Calculated properties

## Bi2Sb4STe8 (P1)
r2SCAN+D3(BJ) results
cell parameter a: 4.267 angstrom
b-axis length: 10.63 angstrom
c-axis lattice parameter: 11.31 angstrom

## tetragonal La8PtGe5 (I-4)
r²SCAN results
cell parameter a: 9.258 angstrom
c-axis lattice parameter: 9.555 angstrom

## monoclinic ScIn6GaN8 (C2/m)
r²SCAN results
cell parameter a: 21.28 angstrom
b-axis length: 3.242 angstrom
c-axis lattice parameter: 5.629 angstrom

## tetragonal silicon(IV) sulfide, palladium at the silicon position, substitution level 1/8
r²SCAN results
cell parameter a: 5.667 angstrom
c-axis lattice parameter: 8.461 angstrom
doped-site bond distance d_avg, averaged over the 4 nearest neighbours: 2.286 angstrom
ΔV/V (per-atom volumes): 1.639 %